{"compound": "bare monoclinic HfO2(-111)", "system": "surface Hf atom (bonded to 6 O, and to Cl of the adsorbate; 1.0 Å below the adsorbate-free surface's top heavy atom; one of 2 alike) beside intact adsorbed MoO2Cl2, coverage 0.76 per nm²", "method": "PBEsol ΔSCF on r2SCAN+rVV10 geometries", "remark": "its lab check passed, but had no case like this; less sure for a transition metal in a compound", "ΔE_B(Hf 4f7/2) relative to the substrate line [eV]": 0.10}
{"compound": "silanol-terminated SiO2 (α-cristobalite, (101) face) with 4.9 single ≡Si–OH sites per nm²", "system": "Hf atom (in C7H19HfN2O; bonded to O and 2 N, and to 2 O of the surface) of the adsorbed product of the step O-Hf(NEtMe)3* + MeOH → O-Hf(NEtMe)2(OMe)* + HNEtMe (earlier: Hf(NEtMe)4 binds at O-H and loses NEtMe as HNEtMe), coverage = 0.61/nm2", "method": "HSE06 ΔSCF on r2SCAN+rVV10 geometries", "remark": "not checked against measurements; the product may have lower forms; less sure for a transition metal in a compound", "ΔE_B(Hf 4f7/2) relative to Hf with 4 N nearest neighbors in gas-phase Hf(NEtMe)4 [eV]": 0.95}